compound & space group & system & theory & remark & smallest-magnitude principal component of the indium-115 hyperfine interaction [MHz] & ¹¹⁵In A-tensor principal component (middle in magnitude) [MHz] & ¹¹⁵In HFC tensor principal value of greatest magnitude [MHz] \\
\hline
monoclinic InGaZnO$_4$ (IGZO) & P2/m & substitutional iridium on the gallium site, Ga and Zn ordered in rows, charge +3, spin 1/2, about Cs symmetry, nucleus: In with 6 O at 2.15 to 2.33 Å, 3.73 Å from the atom with the most spin & hybrid DFT (HSE06) & the isotropic part lacks core polarization & -7.79 & -7.93 & -8.33 \\
cubic indium oxide & - & defect pair of fluorine in an interstitial position and hydrogen in an interstitial position, charge +1, spin 1/2, about C1 symmetry, nucleus: In with 6 O at 2.09 to 2.24 Å, 2.24 Å from the atom with the most spin & hybrid DFT (HSE06) & the defect's images may have set the spin's place; the isotropic part lacks core polarization & -276 & -287 & -299 \\